Compound, Space group, Method, Result
rhombohedral Ni4Co, R-3m, r2SCAN meta-GGA, incompressibility 221 GPa
Fe2GaAl, Pmmm, r2SCAN meta-GGA, calculated density 6.67 g/cm^3; energy relative to competing phases 57 meV per atom; E_coh 4.07 eV atom⁻¹; total density of states (TDOS) at E_F 0.41 per eV per atom
MnVI4, Fdd2, r²SCAN+U+rVV10, incompressibility 31 GPa
SrCdGe, Pnma, r²SCAN+rVV10, total magnetic moment per atom 0.00 μ_B/atom
monoclinic SnTi5Te3, Cm, DFT (PBEsol), E_form -0.58 eV atom⁻¹
tetragonal MnLiRbTe2, I-4m2, HSE06 hybrid DFT, "calculated smallest direct band-gap energy E_g,dir 3.07 eV; calculated SOC-corrected band gap 2.72 eV"
monoclinic NiAs2S4, C2/m, r²SCAN+rVV10, calculated density 3.94 g/cm^3; energy relative to competing phases 54 meV per atom; E_coh 3.57 eV atom⁻¹
orthorhombic AuRb3O, Pnma, r2SCAN meta-GGA, incompressibility 14 GPa
YMo5, P21/c, r2SCAN meta-GGA, total magnetic moment per atom 0.01 μ_B/atom
Na2NiBr4, Pbam, r2SCAN meta-GGA, average volume per atom 25.3 Å³/atom
rhombohedral PuTh2La2, R-3m, r²SCAN+rVV10, average volume per atom 32.4 Å³/atom
monoclinic AsTeF, P21, r²SCAN+rVV10, average volume per atom 24.2 Å³/atom
foordite Nb2SnO6, -, r2SCAN meta-GGA, E_form -2.59 eV atom⁻¹
rhombohedral Zn2O, R-3m, r2SCAN meta-GGA, total magnetic moment per atom 0.00 μ_B/atom
orthorhombic SnSiSe3, Ibam, HSE06 hybrid DFT, calculated band gap 0.37 eV
rhombohedral ZnAg4S3, R-3m, r²SCAN+rVV10, calculated density 6.64 g/cm^3; energy relative to competing phases 211 meV per atom; E_coh 3.06 eV atom⁻¹; total density of states (TDOS) at E_F 0.08 per eV per atom